DFT results

We ran r2SCAN+rVV10 on GeSb2Se4 (space group R3m, rhombohedral) and found that its average volume per atom is 25.9 A^3/atom.

When Y5Ag2Bi (space group I4/mcm, tetragonal) is calculated with DFT (r2SCAN), the average volume per atom is 27.5 A^3/atom.

When In2GaO4F (space group Pnma, orthorhombic) is calculated with DFT (r2SCAN), the average volume per atom is 11.8 A^3/atom.

We ran r2SCAN+rVV10 on KPb6TcS24 (space group Pm, monoclinic) and found that its average volume per atom is 25.3 A^3/atom.

When Ru8BeGa23 (space group C2/m, monoclinic) is calculated with DFT (r2SCAN), the average volume per atom is 17.4 A^3/atom.

We ran DFT (r2SCAN) on MoBO3 (space group R-3c) and found that its average volume per atom is 10.0 A^3/atom.

When YPaAs3 (space group P4/nmm, tetragonal) is calculated with DFT (r2SCAN), the average volume per atom is 22.9 A^3/atom.

We ran DFT (r2SCAN) on AgIn15Sn16O56 (space group R-3, rhombohedral) and found that its average volume per atom is 12.2 A^3/atom.